First-principles data

When an ultrathin sheet of Mg2 S1 Se6 Si1 is calculated with revPBE (remark: doubtful: it includes the strain energy of another functional's geometry), the ΔHf is -0.5 eV atom⁻¹.
When B1 Nb1 Pb2 [R3m] is calculated with WC (remark: doubtful: it includes the strain energy of another functional's geometry), the ΔHf is 0.3 eV atom⁻¹.
We ran PBEsol on B2 N1 P1 [Cm] and found that its ΔHf is -0.4 eV atom⁻¹.
We ran rSCAN on Hf1 N2 W1 [Ama2] (remark: doubtful: it includes the strain energy of another functional's geometry) and found that its ΔHf is -1.2 eV atom⁻¹.